Calculated properties

- isolated Ti⁰–Rh⁰ atom pair, lowest electronic state found: scalar-relativistic r²SCAN highest occupied orbital energy (0.25 Å apart) -4.18 eV, highest occupied orbital energy (0.3 Å apart) -6.78 eV, highest occupied orbital energy (0.35 Å apart) -6.24 eV, highest occupied orbital energy (0.4 Å apart) -5.30 eV, highest occupied orbital energy (0.45 Å apart) -2.68 eV, highest occupied orbital energy (0.5 Å apart) -2.69 eV
- Pd2Al3 (space group P-3m1), off-center C on Pd's site: r²SCAN + defect scattering theory (remark: not checked against measurements) residual resistivity in the dilute limit (averaged over directions) 34.9 μΩ cm per at.%, residual resistivity in the dilute limit (along a) 26.8 μΩ cm per at.%, residual resistivity in the dilute limit (along c) 51.3 μΩ cm per at.%
- Hf(OiPr)4 adsorbed on hydroxylated α-Al2O3(0001), with 15.3 bridging OH per nm², coverage 0.73 per nm², intact: RPBE-D3//r²SCAN+rVV10 (remark: not checked against measurements; counts from the monomer, though the vapour can be largely dimers) adsorption energy (negative if bound) -2.09 eV
- H-terminated Si(111) with one H per top-layer Si atom, etch step (*Si)SiI3 + I(g) → *Si• + SiI4(g) (I• breaking the last Si-Si back bond), 1.15 nm² cell: HSE06-D3(BJ)//r²SCAN+rVV10 (remark: not checked against measurements; without the halogen atom's spin-orbit coupling) adsorption energy before reaction (negative if bound) -0.70 eV, reaction energy (from the separated reactants to the separated products) 0.13 eV
- monoclinic HfO2, Hf_i defect, charge -1, spin 1/2, about C1 symmetry, nucleus: Hf with 6 O at 2.11 to 2.50 Å and 3 Hf at 2.61 to 2.84 Å, part of the defect and with the most spin: r²SCAN on HSE06 geometries net spin on the atom (in its Voronoi cell) 0.234 electrons
- gaseous GeHF2Cl, name: chlorodifluorogermane: ωB97X-D3(BJ) Ge-H distance 1.516 Å, Ge-F distance (center to ligand) 1.717 Å, Ge-Cl distance 2.106 Å, Cl-Ge-F angle 108 degrees, Cl-Ge-H angle 114 degrees, F-Ge-F angle 105 degrees
- zinc-blende GaAs (space group F-43m), vacancy of As, net spin 0 μB at charge +3 and 1 μB at charge +2: DD-r²SCAN (remark: one charge is never the lowest (negative U); such barriers missed their lab check, and real ones can be far lower) classical capture barrier from the configuration-coordinate curves (hole capture at charge +2) 0.03 eV, Marcus capture barrier (hole capture at charge +2) 0.02 eV
- Be-substituted InAs (F-43m, 1.56% Be occupancy on the In site, 2.8×10²⁰ cm⁻³), periodic array of neutral dopants, at the undoped r2SCAN+rVV10 lattice, no spin-orbit coupling: LAK on r²SCAN geometries (remark: not checked against measurements) dopant scattering potential for holes (rms matrix element times cell volume, between states 0.45 Å⁻¹ apart and 0.17 eV from the band edge) 18 eV Å³
- adsorbed SiH2I on Si–Ti-terminated C54-TiSi2(131) (lattice constants ordered a < b < c): rev-vdW-DF2 (remark: this method missed its lab check) formation energy (against SiH4(g), HI(g) and H2(g)) -2.64 eV
- polar orthorhombic (space group No. 29) ZrO2 co-substituted with Y (12.5% of cation sites) and Ti (6.25% of cation sites) plus compensating O-site vacancies (3.12% of O sites), stress-free, one quasi-random Zr26Y4Ti2O62 cell, single domain, axis 1 the long one and 3 along the polarization as counted from fluorite: r²SCAN+rVV10 (remark: not checked against measurements; the polar phase is strongly distorted) elastic constant C11 343 GPa, elastic constant C22 384 GPa, elastic constant C33 379 GPa, elastic constant C23 128 GPa, elastic constant C13 106 GPa, elastic constant C12 138 GPa
- reaction Rh(acac)(CO)2(g) + 19/2 O3(g) → Rh(s) + 3 CO2(g) + 4 CO(g) + 19/2 O2(g) + 7/2 H2O(g), acac: acetylacetonate: r²SCAN+rVV10//rev-vdW-DF2 (remark: this method missed its lab check, putting depositions too far uphill) electronic reaction energy -32.47 eV, reaction free energy with each gas at 1 bar (200 °C) -39.22 eV, reaction free energy with each gas at 1 bar (300 °C) -40.60 eV, reaction free energy with each gas at 1 bar (400 °C) -41.96 eV
- W(CH3)2 on W(110): RPBE//rev-vdW-DF2 (remark: the same calculation in rev-vdW-DF2 missed its lab check) formation energy (against W(s), CH4(g) and H2(g)) 1.64 eV
- aqueous equilibrium [Ce(H2O)9]⁴⁺ + F⁻ ⇌ [CeF(H2O)7]³⁺ + 2 H2O: ωB97M-V/C-PCM//B3LYP-D4 with no outer waters (remark: the same calculation in ωB97M-V/SMD missed its lab check) log10 of the binding constant at 25 °C 35.1
- perovskite LaAlO3, (111) film at 0% biaxial strain, space group C2/c, pseudocubic axes a ≤ b ≤ c: PBEsol on r²SCAN+rVV10 geometries (remark: this method missed its lab check; its symmetry isn't settled) optical permittivity along a 4.78, optical permittivity along b 4.82, optical permittivity along c 4.82
- methylated a-SiO2 representing SiOCH, with surface densities of 2.8 nm⁻² for Si-CH3 and 1.4 nm⁻² for OH, reaction [C3H8Si]H* + RuO4 → [C3H8Si]ORuO2(OH)* at a full inhibitor layer of (dimethylamino)trimethylsilane (bound by SiMe3(NMe2) + H* → SiC3H9* + C2H7N; 0.7 per nm²), 1.45 nm² cell, gas at 10 Pa: transition-state theory on optB88-vdW//r²SCAN+rVV10 (remark: not checked against measurements; an unconfirmed saddle; one patch of a glass that a learned potential made; the slab may have a lower form; with estimated vibrations) Arrhenius activation energy of the reaction from the adsorbed state (250 °C) 1.30 eV, log10 of the rate constant of the reaction from the adsorbed state in s⁻¹ (250 °C) -0.8, log10 of the reverse rate constant in s⁻¹ (250 °C) 1.0, log10 of the forward rate per site in s⁻¹, ignoring the reverse reaction (250 °C) -6.3
- Ge-I, (N_Ge–H_i) defect complex, at the measured lattice, charge 0, C3v symmetry, local vibrational mode: the 2nd highest of 4, a bend or wag of H across its bond to N, 2-fold degenerate: RPBE harmonic wavenumber (64-site cell, one k-point) 1018 cm-1
- Ru(0001) (clean surface), reaction Hf(OtBu)4 → C16H35HfO4* + H* (by C-H scission; Hf(OtBu)4 = tetrakis(tert-butoxo)hafnium) at a full inhibitor layer of pyridine (bound by pyridine → pyridine*; 2.5 per nm²), less one molecule per cell,, 1.57 nm² cell, gas at 10 Pa: transition-state theory on optB88-vdW//r²SCAN+rVV10 (remark: not checked against measurements; with estimated vibrations) Arrhenius activation energy of the reaction from the adsorbed state (250 °C) 0.85 eV, log10 of the rate constant of the reaction from the adsorbed state in s⁻¹ (250 °C) 4.5, log10 of the reverse rate constant in s⁻¹ (250 °C) 4.2, log10 of the reaction probability per collision (250 °C) -4.9
- initially bare AlN(10-10), after adsorbing 2.2 F per nm², 0.93 nm² cell: rev-vdW-DF2//r²SCAN+rVV10 shift of the vacuum level from the unmodified surface (against the potential deep in the slab) 1.18 eV
- InGaZnO4 (space group P2/m, monoclinic), V_Ga defect, Ga and Zn ordered in rows, charge 0, spin 1/2, about C1 symmetry, nucleus: Zn with 5 O at 1.95 to 2.24 Å, 2.94 Å from the atom with the most spin: r²SCAN on HSE06 geometries (remark: the state is in doubt; the isotropic part lacks core polarization) isotropic ⁶⁷Zn hyperfine coupling a -8.11 MHz, axial ⁶⁷Zn hyperfine coupling b (A∥ = a + 2b) -0.61 MHz
- CH3CH2CH3 adsorbed on Al-terminated Al3Ti(110): rev-vdW-DF2 C-C bond length within the adsorbate 1.53 Å
- ZnEt2 adsorbed on bare rutile TiO2(110), coverage 0.87 per nm², intact: r²SCAN+rVV10 (remark: at best metastable, as a reacted form is lower in r2SCAN+rVV10) deformation energy of the surface 0.12 eV, deformation energy of the adsorbate 0.15 eV, interaction energy of the deformed adsorbate and surface -1.31 eV, nonlocal dispersion term of the adsorption energy -0.49 eV
- gas-phase reaction PF3 → PF2 + F: a collision-limit estimate on PBE0-D3(BJ) with Lindemann falloff (remark: not checked against measurements) log10 of an upper bound on the rate constant in s⁻¹ (300 °C, in 100 Pa of N2) -34.3
- O interstitial near the amorphous HfO2/amorphous InGaZn4O7 interface, 0.5 Å into the amorphous InGaZn4O7 from interface 1, bonded to 1 Ga + 1 Hf + 1 O at charge 0, bonded to 1 Ga + 1 Hf + 2 Zn at charge -2: r2SCAN (remark: one site in one model; a metastable level in HSE06; the glass itself may hold the carrier; the same calculation in HSE06 missed its lab check) transition level above valence band of amorphous InGaZn4O7 (0/-1) 1.01 eV, transition level above valence band of amorphous InGaZn4O7 (-1/-2) 0.96 eV
- free pair of neutral iron atoms, lowest electronic state found, spin-unrestricted: scalar-relativistic ωB97M-V (remark: unlike r2SCAN's) net number of unpaired spins (0.35 Å apart) 0.00, net number of unpaired spins (1.3 Å apart) 0.00, net number of unpaired spins (1.8 Å apart) 8